Simulation summary

We ran PBEsol on Fe2PdAl2B2 (Cmmm) (-0.8% isotropic strain within the (001) plane) and found that its magnetic moment per atom is 0.3 Bohr magnetons per atom. When ScVFe2C (P4/mmm) is calculated with LDA, the V/N is 11 Å³ per atom.